Calculated properties

crystal; space group; theory; remark; bulk over shear modulus; longitudinal sound speed [km/s]; transverse sound speed [km/s]; mean sound speed [km/s]; Debye temperature [K]; minimum lattice thermal conductivity [W/(m K)]
IrZnB; P21/m; r²SCAN; metallic, and in good metals electrons carry most of the heat; 2.15; 5.26; 2.82; 3.15; 411; 1.2
ZnGaAlS4; I-4; r²SCAN; -; 1.63; 5.32; 3.09; 3.43; 371; 0.84